antiparallel-stacked bilayer ZrSe2 (AbC CbA), with +2% biaxial strain applied, stacking notation starts at the bottom, capitals mark anions / HSE06-D3(BJ) on r2SCAN+rVV10 geometries (remark: not checked against measurements; sensitive to the layer spacing, which this method didn't relax) / ΔE vs. AbC AcB stacking: 117.86 meV per unit cell
bare (100)-oriented silicon surface with asymmetric dimers in a primitive (2×2) pattern, C atom (in C3H9Si; bonded to 3 H and Si; one of 3 alike) of reacted SiMe3(NHSiMe3) (split into C3H9Si (on Si) and C3H10NSi (on Si)), surface coverage 0.85 nm⁻² / HSE06 ΔSCF on r2SCAN+rVV10 geometries (remark: its lab check passed, but had no case like this; other products may be lower) / C 1s BE (vs. E_vac of the adsorbate-free surface, one-point calibration to experiment): 289.15 eV
1T-hafnium disulfide, Nb(Hf) / DD-RSH-CAM / r_min(Nb–S), charge state q = +1: 2.45 Å / displacement of Nb from the lattice site in charge state +1: 0.02 Å / r_min(Nb–S), charge state q = 0: 2.46 Å / displacement of Nb from the lattice site in charge state 0: 0.01 Å / r_min(Nb–S), charge state q = -1: 2.52 Å / displacement of Nb from the lattice site in charge state -1: 0.00 Å
shorted metal-ferroelectric-metal structure of Pca2_1 Hf0.5Zr0.5O2(111) with Ru(0001) as top and bottom electrodes, 6 cation planes thick, ordered alloy, hcp Ru strained to fit the film, abrupt single-domain model, polarization counted from cubic fluorite, with Ta in place of all the outermost cations and 1/2 O added for each outermost cation at its top interface / TASK on r2SCAN+rVV10 geometries (remark: not checked against measurements) / Δ[(φ_n,top + φ_n,bottom)/2] between polarization states (up − down): -0.17 eV
dissociative (e,2e) ionization of gas-phase Mg(O2CH) to Mg⁺ and neutral O2CH / B2GP-PLYP-D3(BJ)//ωB97X-D3(BJ) (remark: not checked against measurements) / thermodynamic energy threshold E_thr at 0 K: 11.42 eV
C6H6(ads) on tetragonal MoSi2(112), Si termination, cell cross-section 1.65 nm^2 / optB88-vdW//rev-vdW-DF2 (remark: not checked against measurements) / coverage-averaged adsorption energy at 0.6/nm², per adsorbate, negative when stable: -0.82 eV / coverage-averaged adsorption energy at 1.2/nm², per adsorbate, negative when stable: -0.79 eV / coverage-averaged adsorption energy at 1.8/nm², per adsorbate, negative when stable: -0.70 eV
4H-SiC in P63mc, Gd on Si's site, 4H polytype, quasi-cubic (k) Si site, charge -1, no free-carrier scattering, averaged over directions / PBEsol (partly with r2SCAN force constants) + T-matrix and Boltzmann transport (remark: the same calculation in r2SCAN missed its lab check on dopants that give free carriers; the defect's scattering is probably a little low; from a small supercell, whose images affect the defect strongly) / defect concentration giving Δκ_L/κ_L,0 = −10% at 300 K: 1.5e+18 cm⁻³ / defect concentration giving Δκ_L/κ_L,0 = −50% at 300 K: 2.9e+19 cm⁻³
polar orthorhombic (Pca21) HfO2 with In on 3.12% of the cation sites and Ta on 3.12% of the cation sites, stress-free, one quasi-random Hf30InTaO64 cell, single domain, axis 1 the long one and 3 along the polarization as counted from fluorite / LDA (remark: not checked against measurements) / piezoelectric coefficient d33: -2.5 pm/V / piezoelectric coefficient d31: -1.8 pm/V / piezoelectric coefficient d32: -1.7 pm/V / piezoelectric coefficient d15: -1.7 pm/V / piezoelectric coefficient d24: 7.4 pm/V / thin-film piezoelectric coefficient d33,f along c, substrate-clamped: -3.68 pm/V